First-principles data

compound	space group	case	method	remark	result
GaF3(01-12) (5-fold-coordinated site)	-	reaction Ga(OiPr)* + 2 F* → Ga vacancy + GaF2(OiPr)(g) at a top Ga atom (originally bonded to 5 F), surface area of 2.01 nm² per cell	HSE06-D3(BJ)//r²SCAN+rVV10	not checked against measurements	E_des of the etch product 4.60 eV
amorphous oxide of Ga and Zn in the atomic ratio 5:1	-	Ga atom (bonded to 4 O; 3.79 Å from the defect) at an O vacancy (charge 0; the missing O was bonded to 2 Ga and 1 Zn; nearest metals Zn at 1.6 Å, Ga at 1.7 Å, Ga at 1.7 Å, Ga at 3.2 Å and Ga at 3.7 Å)	HSE06 on r²SCAN geometries	such values missed their lab check; a learned potential made the glass	⁷¹Ga C_Q 18.7 MHz
the sixth intermediate in the aqueous cleavage of the Si-N bond of Si(NH2)3-N(SiH3)2 (a cluster model of silicon nitride) by water (helped by H3PO4)	-	3 further explicit waters, etchant at 1 mol/L, associative path; at this point: adduct	B3LYP-D4/C-PCM	-	Si–N_LG distance (LG: leaving group) 1.992 Å
aqueous-phase reaction of F⁻ with the titanium silicate model cluster SiF3–OTi(OH)3 that breaks the Si–O bond	-	explicit solvation by 3 further H2O, 1 mol dm⁻³ etchant, by an associative mechanism	ωB97M-V/SMD//B3LYP-D4	this method missed its lab check; the metal has fewer neighbors than in many solids, so may react far more easily than its film; the metal may hold too few waters; forms with a further bridge, which can be much lower, were left out	Gibbs energy of activation at 25 °C taken as the largest increase from the reactants or any preceding minimum 41.9 kJ/mol; log10 of the Eyring rate constant per bond (s⁻¹) at 25 °C and 1 M etchant 5.5
Pca2₁ HfO2 with Sr on 6.25% and Mo on 6.25% of the cation sites	-	zero external stress, one special quasi-random Hf28Sr2Mo2O64 cell, domain-wall-free switching with interchange of the spacer and polar layers	HSE06 on r²SCAN+rVV10 geometries	not checked against measurements	polarisation switching barrier 23.0 meV per formula unit
monoclinic ZrO2	P21/c	C on O's site next to Ti on Zr's site, charge +4, at a 3-fold site of O, C1 symmetry, local vibrational mode: the 2nd highest of 2, mainly a stretch of O-C	HSE06 at r²SCAN's lattice	its lab check passed, but had no case like this; the structure may be metastable in r2SCAN	harmonic vibrational wavenumber 1356 cm-1
O vacancy with added 2 H near the interface of SiO2 on Si0.75Ge0.25(001) strained to Si	-	Si0.75Ge0.25 side of interface 1, d = 0.3 Å	HSE06	one site in one model; one charge is only metastable; this method missed its lab check	Fermi level position above the Si0.75Ge0.25 VBM where the stable charge state changes between +2 and 0 -0.83 eV; Fermi level position above the Si0.75Ge0.25 VBM where the stable charge state changes between +1 and 0 -1.99 eV
diffusion of the pair of substitutional As and a vacancy on Si sites along the (211) twin boundary in C11b MoSi2	-	-	RPBE	not checked against measurements	activation energy for migration along [1-20] 1.39 eV; activation energy for migration along [21-5] 1.39 eV; migration barrier along the easiest direction, referenced to bulk 0.57 eV
O1 Zn1	P63mc, #186	Cu_i at the mixed-type threading dislocation (b = a+c), b = (1/3)⟨11-23⟩, u = [0001], gliding on (1-100), lowest-energy core of those found, linear defect density 1/(10.4 Å)	r2SCAN	this method missed its lab check in Si; may not be converged with the cell's size	binding energy to the dislocation (positive = attractive) at a Fermi level 0.11 eV above the VBM 1.69 eV; binding energy to the dislocation (positive = attractive) at a Fermi level 1.19 eV above the VBM 1.69 eV
single Co adatom on Cu(111) with Zr in a quarter of its top layer	-	-	transition-state theory on r²SCAN+rVV10	not checked against measurements; the adatom is metastable, as it's lower once it enters or rearranges the surface; a lower route may have been missed; functionals disagree on its spin; the added element's arrangement is assumed; the prefactor is assumed, and may be tenfold off	Γ_ex per path for adatom exchange with a surface atom at 25 °C 7.2 s⁻¹; Γ_ex per path for adatom exchange with a surface atom at 100 °C 1700 s⁻¹; Γ_ex per path for adatom exchange with a surface atom at 250 °C 840000 s⁻¹; Γ_ex per path for adatom exchange with a surface atom at 400 °C 2.6e+07 s⁻¹
the second intermediate in the aqueous cleavage of the Si-N bond of Si(NHSiH3)3-NH2 (a cluster model of silicon nitride) by NH3	-	3 further explicit waters, etchant at 1 mol/L, associative path; at this point: adduct	B3LYP-D4/C-PCM	-	Si–N_LG distance (LG: leaving group) 2.118 Å; length of the new Si-O bond 1.683 Å; angle subtended at the central atom by the added group and the leaving group 87 degrees
hydroxylated rutile SnO2(110), with 4.7 terminal OH and 4.7 bridging OH per nm²	-	reaction O-H* + SiH3(NiPr2) → O-SiH3* + HNiPr2 (first ligand exchange), 1.29 nm² cell	transition-state theory on r²SCAN+rVV10	this method missed its lab check on barriers; a higher saddle may lie on the way; a lower path may exist; other bonds change too; sensitive to the slab's thickness	log10 k (s⁻¹) for barrier crossing from the adsorbed state, 100 °C 11.1; log10 k (s⁻¹) for barrier crossing from the adsorbed state, 200 °C 11.4; log10 k (s⁻¹) for barrier crossing from the adsorbed state, 300 °C 11.5; log10 k (s⁻¹) for barrier crossing from the adsorbed state, 400 °C 11.7
gaseous ReBr4	-	name: rhenium tetrabromide	G0W0@ωB97X-D3(BJ)//ωB97X-D3(BJ)	not checked against measurements	electron binding energy of occupied level 19, numbered downward from the highest with degenerate levels taken together 24.7 eV
ordered Mg0.5Zn0.5Se	P-4m2, #115	substitutional palladium on the magnesium site (Pd_Mg), ordered phase of the alloy	HSE06	-	distance between Pd and its nearest neighbor Se in the +1 charge state 2.47 Å; distance of the Pd atom from the lattice site, charge +1 0.01 Å; distance between Pd and its nearest neighbor Se in the 0 charge state 2.50 Å; distance of the Pd atom from the lattice site, charge 0 0.07 Å
Sc (single atom) / free-standing pristine 1L InSe	-	-	r²SCAN+rVV10	this method missed its lab check	energy at the top of the pass-through barrier, relative to the atom far from the sheet -2.18 eV; energy relative to bulk Sc at the transition state for passing through 2.02 eV
slab of Al0.25Ga0.75N with Si3N4-covered polar faces	-	Si atom (bonded to 4 N at 1.71 to 1.78 Å; 3.4 Å from the defect's centre; 3.2 Å into the amorphous Si3N4 from the interface at the N face (000-1) of Al0.25Ga0.75N) at an N vacancy (charge +3; 4.0 Å into the amorphous Si3N4 from the interface at the N face (000-1) of Al0.25Ga0.75N) in a stack	r²SCAN ΔSCF on HSE06 geometries	atoms' shifts narrowly missed their lab check; one small model of the interface; the frozen core made Si's shifts 12% too large in test molecules	Si 2p BE shift (reference: mean peak position inside the amorphous Si3N4, defect absent) 1.06 eV